Relaxed structures from a DFT study of an O vacancy near the interface of orthorhombic HfO2(100) on amorphous SiO2

They can include metastable forms and reference structures, such as a clean host or a free molecule. Learned potentials proposed many of the starting structures, and made any amorphous part.

A periodic cell (Hf50O174Si37), relaxed in r2SCAN:
261
Lattice="11.2608 0 0 0.0512 11.2991 0 0 0 25.829" pbc="T T T"
O 9.668 7.982 0.002
O 11.183 10.232 0.027
O 6.729 1.083 0.135
O 2.895 6.019 0.164
O 4.957 7.646 0.214
O 9.294 1.91 0.297
O 0.362 6.767 0.324
O 7.26 8.847 0.266
O 4.878 4.142 0.42
O 2.471 10.92 0.383
Hf 2.431 1.845 0.941
Hf 9.099 4.119 0.947
Hf 1.113 4.958 0.948
Hf 3.569 9.297 1.081
Hf 11.277 8.583 1.18
Hf 6.831 10.694 1.247
Hf 4.643 5.877 1.284
Hf 10.451 0.617 1.431
Hf 5.903 2.793 1.35
Hf 8.223 7.384 1.4
O 8.782 10.704 1.742
O 4.251 1.592 1.777
O 10.892 3.684 1.835
O 6.582 6.182 1.866
O 1.878 8.42 1.886
O 0.978 1.091 2.445
O 7.7 3.32 2.414
O 2.046 3.396 2.427
O 5.348 10.051 2.391
O 9.922 7.902 2.548
O 8.888 5.588 2.567
O 4.18 7.88 2.639
O 6.493 1.015 2.716
O 3.249 5.567 2.661
O 11.025 10.193 2.666
O 0.751 6.102 2.943
O 5.321 3.984 3.034
O 7.51 8.622 2.996
O 3.047 10.668 3.018
O 9.795 1.616 3.114
Hf 4.624 0.511 3.595
Hf 0.294 2.841 3.605
Hf 7.062 5.096 3.636
Hf 2.445 7.297 3.607
Hf 9.269 9.661 3.704
Hf 7.947 1.809 4.01
Hf 3.449 4.057 4.011
Hf 10.297 6.279 4.008
Hf 5.662 8.556 3.954
Hf 1.29 10.837 3.971
O 3.506 1.956 4.451
O 10.323 4.215 4.51
O 5.825 6.492 4.47
O 1.27 8.744 4.493
O 8.089 11.05 4.518
O 0.533 1.286 5.013
O 7.296 3.557 5.047
O 9.555 8.076 5.041
O 5.071 10.315 5.01
O 2.761 5.804 5.111
O 1.695 3.535 5.208
O 8.46 5.806 5.193
O 3.948 8.05 5.235
O 10.698 10.339 5.243
O 6.175 1.294 5.298
O 4.675 4.242 5.721
O 0.193 6.504 5.725
O 6.939 8.785 5.684
O 2.477 11.038 5.716
O 9.146 2.016 5.755
Hf 2.322 1.793 6.262
Hf 9.095 4.072 6.276
Hf 4.58 6.322 6.262
Hf 0.1 8.599 6.25
Hf 6.85 10.853 6.264
Hf 10.349 0.628 6.594
Hf 5.862 2.866 6.648
Hf 1.385 5.11 6.646
Hf 8.112 7.397 6.578
Hf 3.665 9.638 6.598
O 6.424 6.194 7.098
O 1.939 8.509 7.119
O 4.138 1.723 7.173
O 10.922 3.945 7.154
O 8.665 10.777 7.151
O 0.859 1.127 7.579
O 9.892 7.925 7.623
O 5.423 10.197 7.638
O 7.638 3.42 7.7
O 3.175 5.632 7.678
O 8.777 5.658 7.811
O 4.294 7.936 7.833
O 11.025 10.168 7.795
O 6.529 1.147 7.939
O 2.013 3.369 7.907
O 0.793 6.227 8.341
O 7.527 8.515 8.329
O 9.766 1.725 8.419
O 5.266 3.926 8.418
O 3.096 10.765 8.365
Hf 4.753 0.634 8.934
Hf 0.211 2.869 8.925
Hf 6.95 5.193 8.887
Hf 2.528 7.396 8.857
Hf 9.217 9.698 8.854
Hf 1.246 10.782 9.127
Hf 10.196 6.397 9.162
Hf 7.927 1.913 9.325
Hf 3.441 4.02 9.328
Hf 5.707 8.665 9.273
O 1.233 8.723 9.636
O 5.698 6.564 9.667
O 10.297 4.322 9.805
O 8.248 11.203 9.928
O 3.537 1.942 9.961
O 0.65 1.215 10.09
O 2.744 5.811 10.235
O 9.587 8.137 10.211
O 5.154 10.425 10.235
O 10.69 10.339 10.329
O 7.296 3.697 10.386
O 8.402 5.95 10.369
O 3.893 8.161 10.505
O 6.177 1.446 10.588
O 1.618 3.526 10.596
O 6.99 8.908 10.949
O 4.654 4.28 11.037
O 11.283 6.537 11.002
O 9.132 2.191 11.137
O 2.275 10.807 11.097
Hf 4.471 6.375 11.417
Hf 0.158 8.634 11.413
Hf 2.195 1.547 11.486
Hf 9.035 4.257 11.467
Hf 6.74 10.92 11.636
Hf 9.987 0.406 11.653
Hf 1.258 5.253 11.828
Hf 8.237 7.531 11.819
Hf 5.921 3.036 12.083
O 6.389 6.324 12.134
O 1.85 8.203 12.273
Hf 3.376 9.471 12.271
O 10.842 3.975 12.486
O 0.316 1.471 12.597
O 8.474 11.023 12.553
O 3.038 5.783 12.806
O 3.505 0.994 12.92
O 9.902 8.155 12.86
O 11.007 10.285 12.904
O 8.793 5.781 12.956
O 5.206 10.341 13.05
O 6.121 1.253 13.096
O 4.635 7.713 13.138
O 1.93 3.268 13.228
O 7.49 3.776 13.197
Si 0.315 2.866 13.39
Si 6.115 7.192 13.549
O 7.309 8.231 13.529
O 4.573 3.405 13.567
Si 4.82 0.5 13.746
O 0.828 5.833 13.754
Si 10.352 9.255 13.991
Si 7.836 5.125 14.117
O 2.755 9.846 14.144
Si 2.309 6.102 14.296
Si 3.191 3.491 14.357
O 6.497 5.971 14.595
O 0.358 8.695 14.807
O 11.039 2.692 14.854
Si 1.933 8.904 15.149
O 9.223 9.604 15.098
O 2.913 4.864 15.154
O 2.591 7.418 15.163
O 4.788 0.666 15.374
O 2.869 2.323 15.44
O 8.729 4.963 15.45
O 0.426 0.292 15.946
Si 11.07 1.76 16.174
Si 4.115 1.816 16.334
O 9.523 7.346 16.402
O 5.051 3.153 16.497
O 9.516 1.555 16.576
Si 9.231 8.938 16.591
Si 9.427 5.761 16.687
O 1.862 9.51 16.671
O 10.825 5.011 17.027
Si 0.627 10.453 17.118
O 7.498 3.088 17.25
O 0.593 2.62 17.297
O 7.806 9.147 17.391
O 10.475 9.657 17.367
Si 6.041 3.59 17.699
O 3.698 1.384 17.848
Si 8.686 2.174 17.812
Si 11.083 3.804 18.093
O 6.1 5.164 18.107
O 8.642 5.566 18.071
O 0.964 11.279 18.473
O 8.026 0.967 18.646
O 9.722 3.097 18.663
Si 7.094 8.908 18.858
O 5.578 2.759 19.005
Si 7.346 5.805 18.966
O 5.48 9.057 19.148
Si 4.277 1.852 19.31
O 0.704 4.312 19.32
O 7.325 7.375 19.263
O 1.301 6.893 19.666
Si 8.445 0.095 19.934
O 7.817 9.935 19.878
Si 0.364 10.935 19.934
O 10.078 11.282 19.989
O 4.753 0.55 20.115
O 0.552 9.354 20.074
Si 1.191 5.427 20.349
O 3.315 2.663 20.355
O 7.489 5.059 20.386
O 3.1 8.735 20.385
Si 1.57 8.226 20.554
Si 4.71 8.785 20.574
O 2.66 5.102 20.905
O 1.021 0.466 21.108
O 8.003 0.895 21.241
O 5.109 4.356 21.169
O 5.207 7.428 21.313
Si 3.598 3.904 21.399
O 0.207 5.509 21.639
Si 4.722 0.183 21.696
Si 6.607 4.621 21.664
O 5.101 9.912 21.677
O 1.112 7.921 22.084
O 7.254 3.27 22.243
O 3.292 0.439 22.342
Si 7.266 1.675 22.408
Si 1.722 0.673 22.532
O 5.773 1.075 22.538
O 6.518 5.771 22.806
Si 0.479 6.604 22.809
Si 5.481 7.019 22.861
O 3.418 3.673 23
O 1.428 2.15 23.128
O 4.101 6.686 23.622
O 1.263 10.893 23.641
O 10.378 6.76 23.657
O 6.191 8.217 23.718
O 8.124 1.41 23.761
O 1.633 6.187 23.846
Si 2.553 2.855 24.107
Si 2.839 6.949 24.638
O 3.349 1.74 24.942
O 2.665 8.478 25.137
Si 10.168 6.433 25.246
Si 5.889 8.68 25.219
Si 1.171 11.073 25.227
Si 7.929 1.927 25.252
O 1.909 3.581 25.469
O 10.661 4.782 25.498
O 7.436 3.427 25.608
O 5.217 10.105 25.603
O 0.613 1.242 25.75
O 8.621 5.889 25.795

A periodic cell (Hf100O347Si74, charge +2), relaxed in HSE06:
521
Lattice="11.312 11.2991 0 -11.2096 11.2991 0 0 0 25.829" pbc="T T T"
O -1.617 7.969 0.006
O -0.088 10.211 0.018
O -1.57 19.271 0.02
O -0.047 21.526 0.038
O 2.87 6.034 0.07
O -4.508 12.38 0.124
O -6.338 7.638 0.231
O 4.946 7.666 0.204
O 6.769 12.389 0.173
O 2.906 17.304 0.197
O 0.365 6.78 0.269
O -4.035 8.829 0.259
O 7.25 8.855 0.286
O -1.945 13.213 0.29
O 9.327 13.218 0.297
O 0.376 18.057 0.339
O -8.816 10.92 0.375
O 2.446 10.93 0.355
O -6.354 15.45 0.412
O 4.905 15.44 0.452
Hf -2.177 4.122 0.946
Hf 1.101 4.979 0.94
Hf -8.814 13.138 0.929
Hf 2.444 13.129 0.937
Hf -2.14 15.41 0.949
Hf 1.122 16.257 0.968
Hf -7.724 9.292 1.096
Hf 3.555 9.309 1.058
Hf 4.601 5.893 1.239
Hf -0.009 8.563 1.172
Hf -4.466 10.684 1.229
Hf 0.046 19.875 1.188
Hf 6.816 10.69 1.26
Hf -5.344 14.091 1.336
Hf 4.662 17.173 1.307
Hf -3.07 7.366 1.39
Hf -0.795 11.897 1.404
Hf 10.477 11.91 1.429
Hf 5.932 14.094 1.374
Hf -3.013 18.675 1.409
O -2.513 10.693 1.726
O -0.381 3.714 1.836
O 8.761 10.714 1.765
O -6.995 12.9 1.776
O 4.266 12.896 1.78
O -0.347 14.99 1.846
O -4.709 6.17 1.881
O 1.862 8.438 1.868
O -4.676 17.49 1.873
O 1.9 19.72 1.917
O 0.943 1.088 2.443
O 2.014 3.383 2.433
O -5.94 10.044 2.392
O 5.316 10.046 2.382
O 0.989 12.375 2.417
O -3.552 14.62 2.407
O 7.73 14.618 2.428
O -1.375 7.897 2.542
O 2.061 14.676 2.483
O -2.402 5.589 2.571
O 3.185 5.556 2.596
O -7.114 7.869 2.65
O 4.152 7.868 2.627
O -0.275 10.18 2.65
O -2.359 16.887 2.574
O -1.313 19.198 2.558
O -4.752 12.306 2.685
O 3.287 16.848 2.707
O -0.21 21.486 2.672
O 6.506 12.313 2.753
O 0.717 6.142 2.919
O -3.778 8.612 2.989
O 7.486 8.633 2.994
O -8.239 10.672 3.012
O 3.019 10.679 2.99
O -5.925 15.284 3.029
O 0.782 17.403 2.952
O -1.488 1.63 3.11
O -1.441 12.914 3.08
O 5.35 15.268 3.068
Hf 0.266 2.838 3.595
Hf -4.224 5.085 3.647
Hf 2.413 7.289 3.58
Hf -6.61 11.808 3.584
Hf 4.633 11.793 3.575
Hf 0.301 14.118 3.598
Hf -4.192 16.392 3.619
Hf 2.472 18.573 3.625
Hf -2.033 9.641 3.684
Hf 9.25 9.651 3.707
Hf 5.632 8.543 3.936
Hf 1.255 10.808 3.93
Hf 3.417 4.054 3.984
Hf -0.993 6.283 4.006
Hf -5.625 8.544 3.952
Hf -9.99 10.826 3.968
Hf -3.3 13.102 3.977
Hf 7.985 13.102 4.026
Hf -0.935 17.568 4.013
Hf 3.481 15.341 4.057
O -7.724 13.262 4.449
O -0.936 4.235 4.513
O -5.459 6.487 4.484
O 5.805 6.492 4.482
O 1.279 8.742 4.494
O 8.08 11.05 4.537
O -3.188 11.055 4.497
O 3.576 13.241 4.502
O -0.893 15.518 4.506
O 1.309 20.037 4.517
O 0.526 1.279 5.007
O -1.717 8.07 5.045
O -6.214 10.306 5.003
O 5.053 10.31 4.993
O 0.575 12.547 4.976
O -3.95 14.852 5.035
O -1.67 19.362 5.049
O 2.753 5.806 5.086
O 7.341 14.848 5.059
O 1.679 3.541 5.213
O -2.816 5.809 5.202
O -7.328 8.036 5.246
O 3.943 8.05 5.241
O -0.563 10.295 5.212
O -2.78 17.097 5.181
O 2.785 17.081 5.159
O -0.532 21.629 5.249
O -5.07 12.593 5.256
O 1.757 14.786 5.321
O 6.241 12.578 5.397
O 0.188 6.518 5.721
O -4.341 8.779 5.673
O 6.92 8.782 5.66
O -8.797 11.037 5.712
O 2.472 11.033 5.69
O -2.078 13.321 5.676
O 9.22 13.34 5.741
O -6.568 15.546 5.72
O 4.743 15.555 5.747
O 0.223 17.783 5.744
Hf -4.446 10.844 6.235
Hf -8.907 13.092 6.246
Hf -2.168 15.36 6.235
Hf -2.155 4.085 6.272
Hf 4.558 6.31 6.261
Hf 0.094 8.595 6.26
Hf 6.834 10.799 6.258
Hf 2.354 13.014 6.256
Hf 4.625 17.617 6.266
Hf 0.14 19.876 6.25
Hf -0.904 11.886 6.504
Hf 1.38 5.124 6.649
Hf -3.141 7.426 6.581
Hf -7.62 9.625 6.599
Hf 3.64 9.619 6.579
Hf 10.4 11.939 6.576
Hf -5.385 14.157 6.623
Hf -3.131 18.676 6.571
Hf 5.927 14.174 6.671
Hf 1.392 16.379 6.719
O -4.829 6.233 7.11
O 1.929 8.533 7.132
O -2.615 10.7 7.08
O -0.355 15.241 7.134
O -4.817 17.491 7.128
O 1.981 19.799 7.145
O -0.334 3.969 7.17
O 8.627 10.874 7.185
O -7.104 13.034 7.177
O 4.089 13.209 7.312
O 0.842 1.145 7.577
O -1.367 7.972 7.646
O -5.861 10.177 7.626
O 5.349 10.259 7.631
O 0.836 12.478 7.556
O -1.364 19.238 7.618
O 3.158 5.661 7.691
O -3.604 14.711 7.695
O 7.701 14.738 7.687
O 3.23 16.909 7.721
O -2.446 5.698 7.819
O 4.264 7.967 7.841
O -0.237 10.223 7.827
O -2.481 16.962 7.803
O -0.204 21.472 7.779
O 2.002 3.394 7.929
O -6.996 7.923 7.853
O -4.73 12.428 7.852
O 6.468 12.527 8.087
O -1.57 12.912 8.21
O 0.791 6.285 8.336
O 7.484 8.592 8.257
O 1.882 14.812 8.256
O 0.824 17.588 8.341
O -1.489 1.767 8.41
O -3.728 8.502 8.354
O -8.19 10.779 8.354
O 3.03 10.872 8.356
O -5.951 15.205 8.437
O 5.376 15.309 8.433
Hf 9.201 9.708 8.815
Hf 0.214 2.895 8.933
Hf -4.251 5.254 8.862
Hf 2.491 7.454 8.887
Hf -2.055 9.77 8.862
Hf -6.49 11.925 8.91
Hf -0.036 14.066 8.869
Hf -4.279 16.463 8.912
Hf 2.55 18.673 8.868
Hf 4.697 11.943 8.973
Hf -10.034 10.79 9.112
Hf -1.049 17.705 9.142
Hf -1.035 6.491 9.19
Hf 1.203 10.923 9.203
Hf 3.43 4.038 9.35
Hf -5.552 8.641 9.264
Hf 5.674 8.673 9.252
Hf -3.365 13.158 9.266
Hf 8.013 13.195 9.32
Hf 3.593 15.327 9.263
O 1.273 20.039 9.625
O -5.576 6.545 9.693
O 5.704 6.586 9.674
O 1.201 8.826 9.655
O -0.873 15.692 9.749
O -0.879 4.42 9.836
O -3.21 11.149 9.82
O 8.305 11.204 9.963
O -7.68 13.237 9.999
O 0.664 1.226 10.086
O 0.999 12.823 10.111
O -6.168 10.388 10.203
O 5.206 10.46 10.239
O 3.658 13.364 10.165
O -1.669 19.473 10.202
O 2.737 5.843 10.251
O -1.639 8.261 10.263
O 7.418 15.014 10.312
O 2.746 16.964 10.345
O -0.533 21.669 10.303
O -2.817 6.015 10.377
O -0.6 10.605 10.421
O -2.804 17.193 10.365
O -7.411 8.091 10.519
O 3.877 8.2 10.503
O -5.078 12.74 10.518
O -3.829 14.913 10.451
O 1.639 3.54 10.63
O -1.738 13.454 10.619
O 6.394 12.694 10.838
O 7.05 8.854 10.856
O 0.094 6.662 11.015
O -4.311 8.887 10.976
O -6.534 15.656 11.027
O -0.038 17.913 10.974
O -2.053 2.243 11.075
O -9.046 10.747 11.13
O 2.208 10.791 11.138
O 4.752 15.599 11.124
Hf -2.18 4.296 11.445
Hf 4.458 6.45 11.416
Hf 0.173 8.81 11.442
Hf -2.041 15.416 11.443
Hf 0.145 19.982 11.354
Hf -9.04 12.829 11.501
Hf 4.55 17.657 11.464
Hf 6.852 10.726 11.623
Hf -4.601 10.918 11.568
Hf 10.026 11.743 11.645
Hf 2.327 12.774 11.728
Hf 1.241 5.284 11.82
Hf -2.985 7.583 11.846
Hf -2.928 18.736 11.79
Hf -1.262 11.898 11.91
Hf 6.077 14.357 11.906
O -4.836 6.356 12.136
Hf -5.363 14.358 12.099
O 0.091 15.402 12.145
Hf 1.352 17.055 12.058
O 6.371 6.433 12.157
O 1.836 19.259 12.175
Hf -7.919 9.387 12.253
O 1.812 8.395 12.421
O -0.429 3.983 12.5
Hf 3.35 9.582 12.539
O -2.891 11.118 12.516
O 0.274 1.464 12.596
O 8.444 11.255 12.628
O 0.486 12.811 12.682
O 3.025 5.869 12.828
O -1.296 8.193 12.909
O -2.424 16.96 12.938
O -1.281 19.37 12.864
O -0.254 21.521 12.884
O -2.453 5.81 12.957
O -6.149 10.321 12.985
O -0.308 10.368 13.031
O -7.825 12.23 12.982
O -5.196 12.524 13.023
O 2.535 14.385 13.043
O 3.241 17.087 13.045
O -3.747 3.79 13.12
O -6.583 7.75 13.118
O 4.662 7.902 13.132
O 3.364 11.723 13.119
O -1.686 13.955 13.095
O 5.522 10.659 13.174
O 1.869 3.224 13.271
Si -0.114 14.217 13.269
O -4.065 15.188 13.326
Si 0.261 2.851 13.408
O 7.344 8.397 13.387
O 5.351 13.337 13.394
Si -5.117 7.215 13.547
Si 6.147 7.368 13.526
O -6.764 14.629 13.516
O -3.919 8.241 13.566
Si -6.461 11.764 13.719
O 0.811 5.806 13.753
Si 4.793 11.92 13.905
O 0.961 17.248 13.962
Si -0.827 20.465 13.998
Si -3.434 5.118 14.074
Si -0.899 9.27 14.073
O -8.551 9.664 14.103
Si -3.465 16.469 14.127
Si 2.281 6.03 14.325
Si 3.126 3.402 14.382
O 2.895 9.687 14.485
Si 2.477 17.304 14.514
O -4.776 5.958 14.563
Si 2.204 14.561 14.63
O -4.661 17.516 14.62
O 0.558 14.477 14.701
O 0.441 19.895 14.806
O -0.314 2.638 14.851
O 0.355 8.788 14.985
O 9.26 9.527 15.099
O -2.074 9.594 15.143
O 2.883 4.785 15.155
Si 1.999 20.093 15.21
O 2.506 7.264 15.313
O -6.436 11.896 15.349
O 2.762 15.927 15.308
O -2.593 4.867 15.42
Si 1.951 8.767 15.358
O 2.739 18.639 15.364
O 4.808 11.933 15.536
O 2.738 13.362 15.545
O -8.34 13.563 15.498
O -2.577 16.272 15.467
O 0.517 11.362 16.033
O -10.855 11.573 15.98
Si -0.299 1.727 16.187
O -1.916 7.268 16.304
Si -7.062 13.047 16.337
Si 4.06 13.089 16.415
O -1.681 18.598 16.443
O -6.08 14.352 16.471
O 4.931 14.459 16.525
Si -2.211 8.831 16.576
O 9.46 12.817 16.582
Si -1.963 20.192 16.604
Si -1.946 5.694 16.659
O -9.4 9.511 16.669
O -1.494 12.765 16.738
Si -1.806 17.013 16.686
O 1.802 9.264 16.943
O -0.533 5.001 17.024
Si 0.072 12.56 17.01
O -0.407 16.221 16.951
Si 0.467 10.12 17.133
Si 0.669 21.734 17.135
O 7.414 14.342 17.214
O 0.473 2.602 17.305
O -3.643 14.253 17.271
O -3.62 9.079 17.369
O 7.818 9.133 17.374
O -0.949 9.433 17.45
O 0.787 13.913 17.433
O -0.719 20.903 17.378
Si -5.108 14.803 17.679
Si 5.973 14.872 17.688
Si 8.612 13.453 17.8
O -7.458 12.633 17.856
O 3.633 12.678 17.935
Si -2.449 13.412 17.889
O -2.737 5.547 18.038
O -5.034 16.382 18.043
Si -0.294 3.79 18.092
Si -0.106 15.128 18.099
O 6.046 16.443 18.09
O -2.508 16.791 18.114
O 0.423 11.431 18.347
O -10.284 11.232 18.496
O -1.672 3.103 18.631
O -3.012 12.173 18.728
O 7.955 12.273 18.672
O -1.411 14.351 18.714
Si -4.329 8.851 18.848
Si 7.115 8.884 18.841
Si -3.843 17.059 18.95
Si -4.021 5.767 18.952
O -5.592 14.02 19.002
O 5.54 14.066 19.016
O 7.322 7.335 19.186
O -5.929 9.008 19.154
O 5.509 9.053 19.162
O 0.576 4.313 19.319
O -4.062 7.332 19.255
Si -6.907 13.135 19.314
O 0.734 15.704 19.307
Si 4.26 13.161 19.365
O 1.278 6.885 19.586
O 0.86 9.476 19.704
O 1.281 18.251 19.704
O -3.611 9.878 19.863
O 7.859 9.897 19.859
Si 8.451 11.395 19.93
O 10.037 11.389 19.902
Si 0.356 22.267 19.942
Si 0.253 10.924 19.973
Si -2.831 11.259 20.036
O 4.76 11.858 20.147
O -6.438 11.854 20.15
O 0.473 20.69 20.161
Si 1.121 5.433 20.308
O -1.287 10.902 20.285
O -7.882 13.967 20.32
O -3.852 5.022 20.364
Si 1.592 8.227 20.43
O 3.158 8.594 20.416
O -8.272 8.786 20.436
O 3.29 13.963 20.404
O -3.754 16.347 20.387
Si 1.215 16.782 20.372
Si -6.665 8.776 20.606
Si 4.758 8.755 20.588
Si 1.516 19.574 20.61
O 2.58 5.072 20.856
O 2.69 16.435 20.889
O -10.27 11.803 21.121
O 1.014 11.794 21.059
O 5.105 15.619 21.208
O -6.157 15.709 21.161
O -6.172 7.419 21.34
O 5.325 7.432 21.321
O -3.287 12.124 21.28
O 8.004 12.129 21.274
Si 3.552 3.913 21.37
Si 3.583 15.221 21.422
O 0.151 5.6 21.593
O -6.238 9.9 21.694
O 5.067 9.905 21.688
Si -6.54 11.472 21.722
Si 4.73 11.47 21.717
Si -4.648 15.91 21.655
Si 6.61 15.894 21.666
O 0.242 16.811 21.666
O 0.875 8.079 21.884
O 1.084 19.238 22.133
O -4.042 14.524 22.193
O 7.268 14.542 22.229
O 3.276 11.708 22.32
O -7.982 11.76 22.315
Si -4.013 12.945 22.43
Si 7.273 12.949 22.42
Si -9.549 11.987 22.535
Si 1.719 11.979 22.517
O -5.489 12.328 22.599
O 5.774 12.363 22.562
Si 0.401 6.742 22.719
O -4.785 5.767 22.784
O -4.689 17.03 22.827
Si 0.485 17.905 22.842
Si -5.838 7 22.872
Si 5.53 7.015 22.873
O 3.354 3.675 22.968
O 3.366 15.005 23.016
O 1.371 2.157 23.143
O 1.418 13.449 23.11
O 4.126 6.73 23.6
O -0.921 6.801 23.638
O -10.035 10.896 23.641
O 1.194 10.898 23.611
O 1.633 6.415 23.686
O -5.121 8.198 23.721
O 6.24 8.205 23.738
O -0.882 18.039 23.677
O 4.12 17.955 23.668
O -3.114 12.729 23.758
O 8.125 12.706 23.778
O 1.645 17.498 23.872
Si 2.509 2.863 24.096
Si 2.526 14.157 24.111
Si 2.843 7.015 24.58
Si 2.856 18.237 24.672
O 3.331 13.037 24.922
O -7.9 13.053 24.931
O 2.692 8.529 25.115
Si -1.111 6.437 25.225
Si -5.41 8.661 25.223
Si 5.895 8.69 25.22
Si -10.119 11.068 25.227
Si 1.14 11.067 25.206
O 2.684 19.763 25.169
Si -3.311 13.23 25.252
Si 7.954 13.231 25.266
Si -1.079 17.724 25.265
O 1.877 3.591 25.464
O -0.616 4.799 25.494
O 1.904 14.865 25.491
O -0.584 16.08 25.517
O -6.072 10.088 25.61
O 5.225 10.115 25.598
O -3.804 14.724 25.613
O 7.462 14.726 25.628
O 0.623 12.526 25.731
O 0.584 1.234 25.751
O -2.655 5.884 25.788
O -2.62 17.183 25.811
